Computed values

We ran OFR2 on V4InSnC2 (P-6m2) and found that its formation energy is -0.43 eV per atom.

We ran MACE-MPA-0 (machine-learned potential) on Sc6TeO12 (R-3) and found that its formation energy is -3.21 eV per atom.

When Lu1 O6 Sc3 (P3m1) is calculated with vdW-DF2 (remark: doubtful: it includes the strain energy of another functional's geometry), the formation energy is -3.78 eV per atom.

We ran LDA on Ge1 Pt2 Sn1 Zr2 (R3m) (remark: doubtful: it includes the strain energy of another functional's geometry) and found that its formation energy is -1.04 eV per atom.